Computed values

| crystal | system | functional | remark | W 4f7/2 core-level binding energy (CLBE, Fermi-level reference, aligned to one measured peak) [eV] | ΔE_B(W 4f7/2) relative to the substrate line [eV] | W 4f7/2 core-level shift excluding final-state screening, relative to the same line of the substrate [eV] | W 4f7/2 XPS shift due to final-state effects, measured from the substrate's own peak [eV] |
|---|---|---|---|---|---|---|---|
| uncovered (110) face of tungsten | surface W atom (bonded to 2 H and 10 W, and to S of the adsorbate; 0.1 Å above the adsorbate-free surface's top heavy atom) beside reacted H2S (split into S (on W) and 2 × H (on W)), coverage 0.88 per nm² | r2SCAN ΔSCF on r2SCAN+rVV10 geometries | its lab check passed, but had no case like this; other products may be lower | 31.51 | 0.12 | 0.29 | -0.17 |